At the PBEsol level, CdHgS2 (space group P3m1) (-1% uniaxial strain along [0001]) shows a mean transverse strain of 0.323 %.
At the PBEsol level, BaHg2As2 (space group I4/mmm) (+1.2% uniaxial strain along [110]) shows a mean transverse strain of -0.381 %.
At the PBE level, CdTe₂Zn (space group P3m1, No. 156) (-1.5% uniaxial strain parallel to [112̄0]) shows a mean transverse strain of 0.436 %.
According to PBEsol, Ge₅Sn₃ (space group P3m1, No. 156) (+0.75% uniaxial strain parallel to [112̄0]) has a mean transverse strain of -0.220 %.